Simulation summary

## reaction Ti(CH3)2Cp2* → Ti(CH3)Cp2* + CH3* on Si-terminated C54-TiSi2(111) precovered with 3.9 N(CH3)2 per nm², 1.82 nm² cell
harmonic transition-state theory on rev-vdW-DF2 results
remark: this method missed its lab check on clean surfaces' barriers; the search may have missed a lower arrangement of the layer; may be too fast, as any rise to the separated fragments isn't counted
200 °C forward rate constant, log10(k/s⁻¹): 2.7
300 °C forward rate constant, log10(k/s⁻¹): 4.3
400 °C forward rate constant, log10(k/s⁻¹): 5.5
log10 γ (reaction probability per gas-phase collision with the surface, no blocking by the layer, 300 °C): -8.7